crystal; symmetry; system; functional; remark; activation energy of diffusion at a fixed vacancy concentration [eV]
orthorhombic IrSi; Pnma; Cd diffusion via vacancies, Si-substitutional, in a pair with V_Si, axes chosen so that c > a > b; PBEsol on r²SCAN geometries; "the same calculation in r2SCAN missed its lab check; an upper bound"; 1.03
tetragonal NbAl3; I4/mmm; Ir diffusion via vacancies, Al-site substitutional–vacancy pair, vacancy also on the Al site; DFT (r2SCAN); this method missed its lab check; 1.93
tetragonal Ti2CN; I41/amd; Au diffusion via vacancies, ordered alloy, substitutional on the Ti site, paired with a Ti vacancy; optB86b-vdW on r²SCAN geometries; the same calculation in r2SCAN missed its lab check; 2.39
cubic Mo3Si; Pm-3n; Rh diffusion via vacancies, Mo-site substitutional–vacancy pair, vacancy also on the Mo site; optB86b-vdW on r²SCAN geometries; "the same calculation in r2SCAN missed its lab check; an upper bound"; 2.04